{"formula": "alpha-AlF3 (01-12), 6-fold coordinated site", "case": "reaction Al* + F* + Zn(C2H5)2(g) → Al(C2H5)* + ZnF(C2H5)(g) at a top Al atom (originally bonded to 6 F), lateral cell area of 1.92 nm²", "xc": "ωB97M-V//r²SCAN+rVV10", "remark": "not checked against measurements", "reaction energy ΔE for taking up the ligand [eV]": 0.83}
{"formula": "β-Si3N4(0001) with 6.0 NH2 and 6.0 NH per nm²", "case": "band of the Si-N stretch of NH2 bonded to Si (mixed with the motion of the slab's own bonds; 4 modes per cell) at the reacting site before the step N-H* + Hf(MeCp)2Me(OMe) → N-Hf(MeCp)2(OMe)* + CH4, 1.5 nm² cell", "xc": "r²SCAN+rVV10", "remark": "such values missed their lab check in r2SCAN+rVV10", "intensity-weighted mean harmonic frequency [cm-1]": 836, "harmonic band position after H → D exchange [cm-1]": 794}
{"formula": "Ga-site vacancy close to the interface of SiO2 on the polar Al0.25Ga0.75N faces", "case": "3.9 Å into the Al0.25Ga0.75N from interface 2, the N face, (000-1), of Al0.25Ga0.75N against SiO2, at a site bonded to 4 N, Fermi level at the VBM of Al0.25Ga0.75N, against α-Ga", "xc": "r2SCAN", "remark": "one site in one model; not converged with the cell's size; an unsure charge correction; not checked against measurements", "defect formation energy in charge state -2 [eV]": 9.74, "defect formation energy in charge state -3 [eV]": 11.42}
{"formula": "sapphire (Al2O3)", "case": "(Mg_Al + Mg_Al) complex, charge -1, spin 1/2, about C1 symmetry, nucleus: Al with 6 O at 1.83 to 1.95 Å, 1.95 Å from the atom with the most spin", "xc": "HSE06", "remark": "the isotropic part lacks core polarization", "a_iso(²⁷Al) [MHz]": -13.9, "²⁷Al dipolar hyperfine coupling b (A_∥ = a_iso + 2b) [MHz]": 0.95}
{"formula": "amorphous InGaZnO_x (In/Ga/Zn molar ratio 2/3/1)", "case": "Ga atom (bonded to 4 O at 1.83 to 1.89 Å), melt-quench model no. 4, without defects", "xc": "r²SCAN with semicore states", "remark": "such values missed their lab check; a learned potential made the glass", "⁷¹Ga QCC (C_Q) [MHz]": 13.2}
{"formula": "reaction Hf(CH3)(Cp)* → Hf(Cp)* + CH3* on Si-terminated HfSi(210) (axes b < c < a)", "xc": "harmonic transition-state theory on optB88-vdW//rev-vdW-DF2", "remark": "the same calculation in rev-vdW-DF2 missed its lab check on barriers", "log10 of the forward rate coefficient in s⁻¹ at 200 °C": -1.6, "log10 of the forward rate coefficient in s⁻¹ at 300 °C": 1.0, "log10 of the forward rate coefficient in s⁻¹ at 400 °C": 2.8, "log10 of the reverse rate constant in s⁻¹ at 300 °C, per site at unit coverages": 10.5}
{"formula": "gas-phase reaction MoCl2I3 + HI → MoClI4 + HCl", "xc": "transition-state theory with Eckart tunneling on ωB97M-V//ωB97X-D3(BJ)", "remark": "this method missed its lab check on rates", "log10 of the fraction of collisions leading to reaction at 100 °C (high-pressure limit)": -11.5, "log10 of the fraction of collisions leading to reaction at 200 °C (high-pressure limit)": -10.1, "log10 of the fraction of collisions leading to reaction at 300 °C (high-pressure limit)": -9.2, "log10 of the fraction of collisions leading to reaction at 400 °C (high-pressure limit)": -8.5}
{"formula": "gas-phase protolysis Cu(P(CH3)3)Cp + HI → Cu(P(CH3)3)I + CpH", "xc": "transition-state theory with Eckart tunneling on PW6B95-D3(BJ)//ωB97X-D3(BJ)", "remark": "the same calculation in ωB97M-V missed its lab check on rates", "log10 of the high-pressure-limit rate constant (cm³ molecule⁻¹ s⁻¹) at 100 °C": -14.7, "log10 of the high-pressure-limit rate constant (cm³ molecule⁻¹ s⁻¹) at 200 °C": -14.5, "log10 of the high-pressure-limit rate constant (cm³ molecule⁻¹ s⁻¹) at 300 °C": -14.4, "log10 of the high-pressure-limit rate constant (cm³ molecule⁻¹ s⁻¹) at 400 °C": -14.3}
{"formula": "Re(0001) (clean surface)", "case": "ordered monolayer of the carboxylic acid C5H10O2 (R-COOH → RCOO* + ½ H2, R = butyl), Γ = 3.81 molecules nm⁻², 1/cell", "xc": "rev-vdW-DF2", "tail gauche bond count [per cell]": 0, "average number of bonds formed with the substrate [per molecule]": 2, "bond length ⟨r(O_mol–Re_surf)⟩ [Å]": 2.14}
{"formula": "H–Si(110) (one H on each surface Si)", "case": "ordered monolayer of the alkyne C20H38 (Si-H* + R-C≡CH → Si-CH=CHR*, R = octadecyl)", "xc": "optB88-vdW on rev-vdW-DF2 geometries", "remark": "this kind of calculation missed its lab check", "preferred areal density based on per-molecule energy (3.19 versus 4.79) [molecules/nm²]": 3.19}
{"formula": "bare (0001) surface of hexagonal La2O3", "case": "ligand transfer O* + SOCl2 → O-SOCl* + Cl*, which hands Cl to a top La atom (originally bonded to 6 O), lateral cell area of 1.20 nm²", "xc": "ωB97M-V//r²SCAN+rVV10", "remark": "not checked against measurements", "E_ads of the reactant prior to reaction (more negative = stronger binding) [eV]": -0.86, "reaction energy from the separated reactants to the product [eV]": -2.56}
{"formula": "regular O atom near the interface of SiO2 on 4H-SiC(1-100)", "case": "1.2 Å into the amorphous SiO2 from interface 2, total charge +1, reaction: H in a bond of the channel → H on the interface's O", "xc": "r²SCAN + harmonic transition-state theory", "remark": "one path at one site in one model; the bonds that change differ from those named; only H's modes are counted; no tunnelling; not checked against measurements", "forward-rate isotope ratio, H over D, at T = 125 °C": 2.9, "forward-rate isotope ratio, H over D, at T = 400 °C": 2.0, "deuterium kinetic isotope effect (k_H/k_D) for the backward reaction at 125 °C": 3.1, "deuterium kinetic isotope effect (k_H/k_D) for the backward reaction at 400 °C": 2.1}